Calculated properties

DFT (r2SCAN) gives CaWON<sub>2</sub> (P1, No. 1) a strongest Raman line of 840 cm-1, a strongest Raman line percent of area of 8, a strongest Raman line efficiency of 6800 ×10⁻⁹ per cm per sr, a total Raman efficiency of 86000 ×10⁻⁹ per cm per sr and a mean electronic permittivity of 8.79.
DFT (r2SCAN) predicts that 27H-SiC (P3m1) has a strongest Raman line of 789 cm-1, a strongest Raman line percent of area of 32, a strongest Raman line efficiency of 49 ×10⁻⁹ per cm per sr, a total Raman efficiency of 150 ×10⁻⁹ per cm per sr and a mean electronic permittivity of 6.61. As measured, SiC (phase not stated) has an electronic permittivity of 6.7 (approximate).